Relaxed structures from a DFT study of the reaction O-AlMeCl* + H2O → O-AlCl(OH)* + CH4 (co-reactant's ligand exchange; following O-H* + AlMe2Cl → O-AlMeCl* + CH4; the grafted Al is bonded to one O and one OH of the surface) on hydroxylated monoclinic HfO2(-111), with 2.3 terminal OH and 2.3 bridging OH per nm²

They can include metastable forms and reference structures, such as a clean host or a free molecule. Learned potentials proposed many of the starting structures, and made any amorphous part.

A slab (AlCClH16Hf36O79), relaxed in r2SCAN+rVV10 with the first 45 atoms held:
134
Lattice="11.8704 0 0 -4.9449 11.0328 0 0 0 27.5" pbc="T T F"
H 5.751 0.775 6.004
H 0.148 4.439 6
H 6.411 8.122 6.001
O 6.536 0.742 6.556
O 0.933 4.409 6.553
O 7.196 8.091 6.554
H 7.313 2.317 6.789
H 1.708 5.995 6.787
H -3.897 9.674 6.787
O 7.827 3.063 7.194
O 2.221 6.74 7.193
O -3.384 10.418 7.194
O 10.59 0.437 7.717
O 4.985 4.115 7.717
O -0.62 7.793 7.717
O 4.18 0.523 7.891
O -1.425 4.201 7.891
O 4.84 7.878 7.891
O 1.743 1.992 8.309
Hf 9.5 2.307 8.263
O 8.008 5.67 8.308
Hf 3.895 5.984 8.263
O 2.403 9.348 8.307
Hf -1.71 9.662 8.263
Hf 6.26 0.164 8.485
O 8.253 0.694 8.528
Hf 3.756 2.563 8.468
Hf 0.655 3.841 8.484
O 2.648 4.372 8.528
Hf -1.849 6.241 8.467
Hf 6.92 7.519 8.484
O -2.957 8.05 8.527
Hf 4.416 9.918 8.467
Hf 0.508 0.409 8.787
Hf 6.774 4.087 8.787
Hf 1.168 7.764 8.787
O 5.817 2.116 9.188
O 0.213 5.793 9.187
O 6.478 9.47 9.187
O -0.556 2.245 9.378
O 5.71 5.923 9.378
O 0.104 9.6 9.378
O 8.502 3.201 9.728
O 2.897 6.879 9.728
O -2.708 10.556 9.728
O 3.698 2.775 10.432
O -1.906 6.447 10.436
O 4.368 10.123 10.434
O 6.612 0.147 10.781
O 1.007 3.827 10.792
O 7.283 7.517 10.804
O 0.21 0.292 10.944
O 6.466 3.982 10.941
O 0.863 7.654 10.941
Hf 5.491 1.981 11.292
Hf -0.124 5.663 11.313
Hf 6.155 9.33 11.296
Hf -0.269 2.28 11.545
Hf 0.388 9.632 11.539
O 4.216 0.416 11.59
O -1.383 4.084 11.614
Hf 5.998 5.967 11.57
O 4.883 7.772 11.593
O 9.628 1.678 11.672
O 4.023 5.357 11.685
O -1.591 9.036 11.689
Hf -2.695 10.854 11.744
Hf 8.506 3.495 11.751
Hf 2.915 7.172 11.751
Hf 8.363 0.125 11.974
Hf 2.755 3.794 11.981
Hf -2.826 7.452 12.01
O 2.43 9.152 12.339
O 1.771 1.796 12.352
O 8.03 5.475 12.35
O 7.228 1.951 12.489
O 1.639 5.629 12.507
O -3.978 9.303 12.559
O 4.535 2.991 12.849
O -1.067 6.644 12.869
O 5.22 10.347 12.858
O -0.278 2.529 13.58
O 5.978 6.256 13.6
O 0.374 9.938 13.559
O 8.804 3.494 13.902
O 3.245 7.202 13.925
O -2.408 10.893 13.905
O 8.028 0.008 14.055
O 2.409 3.661 14.089
O -3.157 7.341 14.119
Hf 1.472 1.687 14.503
Hf 7.716 5.345 14.499
Hf 2.132 9.049 14.464
Hf -3.62 9.295 14.75
O 5.591 1.39 14.762
Hf 7.586 1.919 14.805
Hf 4.488 3.212 14.811
O 0.001 5.066 14.785
Hf 1.999 5.631 14.751
O 0.903 7.475 14.824
Hf 5.148 10.582 14.817
Hf -1.126 6.873 14.906
O 6.277 8.76 14.872
O 0.262 0.093 15.027
Hf -1.275 3.47 15.032
O 6.497 3.748 14.971
Hf -0.606 10.838 15.029
Hf 5.005 7.147 15.152
O 9.668 1.568 15.421
O 4.024 5.221 15.416
O -1.597 8.981 15.453
O 3.897 9.07 15.502
O 3.252 1.666 15.576
O -2.364 5.281 15.56
O 6.763 6.299 16.041
O 0.418 2.709 16.114
O 1.05 10.025 16.103
H 0.916 3.426 16.548
H 1.576 10.764 16.51
O 7.307 1.303 16.726
O 1.645 5.376 16.785
O -3.809 8.651 16.858
H 0.345 6.291 17.14
O -0.458 6.905 17.093
H -0.088 7.793 17.202
H -2.927 8.737 17.241
H 8.095 1.264 17.274
H 2.423 5.408 17.351
Al 7.196 7.178 17.484
Cl 5.054 7.69 17.885
H -2.701 6.102 18.665
C 8.155 6.381 18.963
H 7.655 5.474 19.314
H 8.24 7.051 19.823

A slab (AlClH12Hf36O79), relaxed in r2SCAN+rVV10 with the first 45 atoms held:
129
Lattice="11.8704 0 0 -4.9449 11.0328 0 0 0 27.5" pbc="T T F"
H 5.751 0.775 6.004
H 0.148 4.439 6
H 6.411 8.122 6.001
O 6.536 0.742 6.556
O 0.933 4.409 6.553
O 7.196 8.091 6.554
H 7.313 2.317 6.789
H 1.708 5.995 6.787
H -3.897 9.674 6.787
O 7.827 3.063 7.194
O 2.221 6.74 7.193
O -3.384 10.418 7.194
O 10.59 0.437 7.717
O 4.985 4.115 7.717
O -0.62 7.793 7.717
O 4.18 0.523 7.891
O -1.425 4.201 7.891
O 4.84 7.878 7.891
O 1.743 1.992 8.309
Hf 9.5 2.307 8.263
O 8.008 5.67 8.308
Hf 3.895 5.984 8.263
O 2.403 9.348 8.307
Hf -1.71 9.662 8.263
Hf 6.26 0.164 8.485
O 8.253 0.694 8.528
Hf 3.756 2.563 8.468
Hf 0.655 3.841 8.484
O 2.648 4.372 8.528
Hf -1.849 6.241 8.467
Hf 6.92 7.519 8.484
O -2.957 8.05 8.527
Hf 4.416 9.918 8.467
Hf 0.508 0.409 8.787
Hf 6.774 4.087 8.787
Hf 1.168 7.764 8.787
O 5.817 2.116 9.188
O 0.213 5.793 9.187
O 6.478 9.47 9.187
O -0.556 2.245 9.378
O 5.71 5.923 9.378
O 0.104 9.6 9.378
O 8.502 3.201 9.728
O 2.897 6.879 9.728
O -2.708 10.556 9.728
O 3.696 2.768 10.433
O -1.905 6.441 10.434
O 4.362 10.12 10.436
O 6.612 0.143 10.788
O 1.008 3.824 10.785
O 7.275 7.517 10.795
O 0.208 0.294 10.941
O 6.467 3.981 10.94
O 0.863 7.653 10.938
Hf 5.492 1.981 11.294
Hf -0.109 5.652 11.295
Hf 6.147 9.332 11.295
Hf -0.269 2.276 11.547
Hf 0.389 9.628 11.544
O 4.222 0.413 11.609
O -1.378 4.089 11.62
Hf 5.994 5.962 11.57
O 4.881 7.77 11.606
O 9.628 1.677 11.674
O 4.024 5.358 11.686
O -1.596 9.037 11.673
Hf -2.695 10.857 11.746
Hf 8.51 3.496 11.751
Hf 2.911 7.169 11.759
Hf 8.36 0.12 11.982
Hf 2.755 3.796 11.986
Hf -2.846 7.464 11.982
O 8.034 5.475 12.343
O 1.77 1.795 12.353
O 2.425 9.144 12.356
O 7.236 1.954 12.49
O 1.634 5.628 12.501
O -3.982 9.308 12.544
O 4.543 3.001 12.842
O -1.051 6.683 12.843
O 5.219 10.348 12.857
O -0.282 2.52 13.579
O 5.986 6.254 13.599
O 0.357 9.876 13.574
O 8.81 3.51 13.913
O 3.21 7.191 13.947
O -2.406 10.881 13.908
O 2.42 3.654 14.082
O -3.163 7.343 14.08
O 3.076 11.029 14.061
Hf 1.471 1.686 14.513
Hf 7.725 5.353 14.501
Hf 2.122 9.033 14.499
O 5.591 1.38 14.73
O -0.007 5.063 14.723
Hf -3.614 9.291 14.744
Hf 7.589 1.921 14.798
Hf 4.493 3.206 14.807
Hf 1.991 5.601 14.809
Hf -1.106 6.875 14.808
Hf 5.15 10.577 14.816
O 6.28 8.753 14.871
O 0.262 0.087 15.02
Hf -1.261 3.467 15.036
O 6.503 3.749 14.967
O 0.894 7.447 15.002
Hf -0.598 10.826 15.039
Hf 4.998 7.137 15.143
O 9.664 1.563 15.412
O 4.061 5.22 15.406
O -1.592 8.938 15.437
O 3.901 9.063 15.504
O 3.261 1.655 15.574
O -2.331 5.331 15.557
O 6.777 6.31 16.045
O 0.421 2.716 16.097
O 1.071 10.066 16.092
H 0.933 3.464 16.506
H 1.588 10.812 16.498
O 7.295 1.331 16.724
O 1.691 5.027 16.732
O -3.815 8.701 16.853
H 8.076 1.284 17.281
H 2.458 5.025 17.311
H -2.955 8.783 17.282
Al 7.179 7.247 17.451
Cl 5.061 7.685 17.894
O 8.157 6.707 18.726
H 7.964 5.985 19.319

A slab (AlClH12Hf36O79), relaxed in r2SCAN+rVV10 with the first 45 atoms held:
129
Lattice="11.8704 0 0 -4.9449 11.0328 0 0 0 27.5" pbc="T T F"
H 5.751 0.775 6.004
H 0.148 4.439 6
H 6.411 8.122 6.001
O 6.536 0.742 6.556
O 0.933 4.409 6.553
O 7.196 8.091 6.554
H 7.313 2.317 6.789
H 1.708 5.995 6.787
H -3.897 9.674 6.787
O 7.827 3.063 7.194
O 2.221 6.74 7.193
O -3.384 10.418 7.194
O 10.59 0.437 7.717
O 4.985 4.115 7.717
O -0.62 7.793 7.717
O 4.18 0.523 7.891
O -1.425 4.201 7.891
O 4.84 7.878 7.891
O 1.743 1.992 8.309
Hf 9.5 2.307 8.263
O 8.008 5.67 8.308
Hf 3.895 5.984 8.263
O 2.403 9.348 8.307
Hf -1.71 9.662 8.263
Hf 6.26 0.164 8.485
O 8.253 0.694 8.528
Hf 3.756 2.563 8.468
Hf 0.655 3.841 8.484
O 2.648 4.372 8.528
Hf -1.849 6.241 8.467
Hf 6.92 7.519 8.484
O -2.957 8.05 8.527
Hf 4.416 9.918 8.467
Hf 0.508 0.409 8.787
Hf 6.774 4.087 8.787
Hf 1.168 7.764 8.787
O 5.817 2.116 9.188
O 0.213 5.793 9.187
O 6.478 9.47 9.187
O -0.556 2.245 9.378
O 5.71 5.923 9.378
O 0.104 9.6 9.378
O 8.502 3.201 9.728
O 2.897 6.879 9.728
O -2.708 10.556 9.728
O 3.695 2.766 10.434
O -1.902 6.441 10.433
O 4.358 10.114 10.434
O 6.609 0.141 10.786
O 1.009 3.827 10.788
O 7.274 7.517 10.795
O 0.207 0.293 10.94
O 6.466 3.979 10.942
O 0.864 7.653 10.937
Hf 5.491 1.981 11.294
Hf -0.108 5.653 11.296
Hf 6.147 9.331 11.294
Hf -0.269 2.276 11.546
Hf 0.387 9.626 11.547
O 4.223 0.411 11.616
O -1.376 4.089 11.619
Hf 5.997 5.96 11.578
O 4.883 7.77 11.615
O 9.627 1.676 11.668
Hf 8.511 3.495 11.749
O 4.022 5.36 11.688
O -1.597 9.036 11.67
Hf -2.695 10.857 11.745
Hf 2.913 7.172 11.758
Hf 8.358 0.121 11.977
Hf 2.756 3.796 11.986
Hf -2.846 7.461 11.98
O 8.045 5.474 12.334
O 1.769 1.793 12.353
O 2.42 9.144 12.36
O 7.235 1.952 12.489
O 1.638 5.635 12.506
O -3.981 9.309 12.541
O 4.541 2.999 12.841
O -1.048 6.685 12.844
O 5.214 10.356 12.847
O -0.286 2.515 13.579
O 5.995 6.232 13.602
O 0.347 9.86 13.583
O 8.81 3.505 13.913
O -2.413 10.876 13.91
O 3.21 7.212 13.964
O 2.415 3.65 14.081
O -3.164 7.34 14.078
O 3.072 11.024 14.056
Hf 1.467 1.684 14.512
Hf 7.725 5.345 14.498
Hf 2.119 9.037 14.508
O 5.585 1.369 14.725
O -0.004 5.062 14.717
Hf -3.627 9.287 14.734
Hf 7.583 1.917 14.796
Hf 4.49 3.201 14.805
Hf 1.99 5.602 14.807
Hf -1.109 6.874 14.808
O 6.263 8.751 14.82
Hf 5.144 10.583 14.805
O 0.253 0.085 15.023
Hf -1.262 3.468 15.035
O 6.5 3.736 14.961
O 0.891 7.448 15.014
Hf -0.609 10.82 15.043
Hf 4.995 7.135 15.159
O 9.659 1.56 15.411
O 4.055 5.212 15.398
O -1.621 8.936 15.458
O 3.256 1.651 15.575
O -2.321 5.327 15.556
O 3.889 9.094 15.56
O 6.803 6.277 16.042
O 0.418 2.714 16.097
O 1.06 10.065 16.102
H 0.93 3.463 16.503
H 1.577 10.816 16.501
O 7.286 1.328 16.721
O 1.69 5.023 16.73
O -3.91 8.724 16.864
H 8.06 1.316 17.29
H 2.465 4.997 17.297
O 5.215 7.609 17.332
H -3.071 8.808 17.332
Al 6.972 7.32 17.411
H 4.703 8.366 17.623
Cl 7.786 6.667 19.237

A slab (AlClH12Hf36O79), relaxed in r2SCAN+rVV10 with the first 45 atoms held:
129
Lattice="11.8704 0 0 -4.9449 11.0328 0 0 0 27.5" pbc="T T F"
H 5.751 0.775 6.004
H 0.148 4.439 6
H 6.411 8.122 6.001
O 6.536 0.742 6.556
O 0.933 4.409 6.553
O 7.196 8.091 6.554
H 7.313 2.317 6.789
H 1.708 5.995 6.787
H -3.897 9.674 6.787
O 7.827 3.063 7.194
O 2.221 6.74 7.193
O -3.384 10.418 7.194
O 10.59 0.437 7.717
O 4.985 4.115 7.717
O -0.62 7.793 7.717
O 4.18 0.523 7.891
O -1.425 4.201 7.891
O 4.84 7.878 7.891
O 1.743 1.992 8.309
Hf 9.5 2.307 8.263
O 8.008 5.67 8.308
Hf 3.895 5.984 8.263
O 2.403 9.348 8.307
Hf -1.71 9.662 8.263
Hf 6.26 0.164 8.485
O 8.253 0.694 8.528
Hf 3.756 2.563 8.468
Hf 0.655 3.841 8.484
O 2.648 4.372 8.528
Hf -1.849 6.241 8.467
Hf 6.92 7.519 8.484
O -2.957 8.05 8.527
Hf 4.416 9.918 8.467
Hf 0.508 0.409 8.787
Hf 6.774 4.087 8.787
Hf 1.168 7.764 8.787
O 5.817 2.116 9.188
O 0.213 5.793 9.187
O 6.478 9.47 9.187
O -0.556 2.245 9.378
O 5.71 5.923 9.378
O 0.104 9.6 9.378
O 8.502 3.201 9.728
O 2.897 6.879 9.728
O -2.708 10.556 9.728
O 3.696 2.768 10.433
O -1.905 6.44 10.434
O 4.362 10.12 10.435
O 6.612 0.143 10.787
O 1.008 3.825 10.785
O 7.275 7.517 10.795
O 0.208 0.294 10.941
O 6.467 3.981 10.94
O 0.863 7.653 10.938
Hf 5.492 1.981 11.294
Hf -0.109 5.652 11.295
Hf 6.147 9.332 11.295
Hf -0.269 2.276 11.547
Hf 0.389 9.629 11.544
O 4.222 0.413 11.608
O -1.378 4.089 11.619
Hf 5.995 5.962 11.57
O 4.882 7.77 11.606
O 9.628 1.677 11.674
O 4.024 5.358 11.686
O -1.596 9.037 11.672
Hf -2.695 10.857 11.746
Hf 8.51 3.496 11.751
Hf 2.911 7.169 11.759
Hf 8.36 0.12 11.983
Hf 2.755 3.796 11.986
Hf -2.846 7.464 11.981
O 8.034 5.475 12.343
O 1.77 1.795 12.353
O 2.425 9.144 12.356
O 7.236 1.954 12.49
O 1.634 5.629 12.501
O -3.982 9.308 12.544
O 4.543 3 12.843
O -1.051 6.683 12.843
O 5.219 10.348 12.857
O -0.282 2.521 13.579
O 5.986 6.255 13.599
O 0.357 9.877 13.574
O 8.81 3.51 13.913
O 3.21 7.191 13.947
O -2.405 10.881 13.908
O 2.421 3.654 14.082
O -3.163 7.343 14.08
O 3.076 11.03 14.061
Hf 1.471 1.686 14.513
Hf 7.725 5.353 14.501
Hf 2.123 9.033 14.499
O 5.591 1.381 14.731
O -0.006 5.063 14.722
Hf -3.614 9.29 14.744
Hf 7.589 1.921 14.798
Hf 4.493 3.206 14.807
Hf 1.991 5.601 14.809
Hf -1.106 6.875 14.807
Hf 5.15 10.577 14.817
O 6.28 8.753 14.871
O 0.262 0.087 15.02
Hf -1.261 3.467 15.036
O 6.503 3.749 14.966
O 0.894 7.447 15.002
Hf -0.598 10.826 15.038
Hf 4.998 7.137 15.143
O 9.665 1.562 15.412
O 4.061 5.22 15.406
O -1.592 8.939 15.437
O 3.902 9.063 15.505
O 3.261 1.655 15.574
O -2.331 5.331 15.557
O 6.777 6.309 16.044
O 0.422 2.717 16.097
O 1.071 10.066 16.092
H 0.934 3.464 16.505
H 1.588 10.81 16.499
O 7.297 1.338 16.726
O 1.691 5.026 16.731
O -3.815 8.699 16.853
H 8.08 1.292 17.28
H 2.459 5.025 17.309
H -2.954 8.781 17.282
Al 7.179 7.245 17.451
Cl 5.06 7.684 17.894
O 8.155 6.704 18.726
H 7.956 5.991 19.328
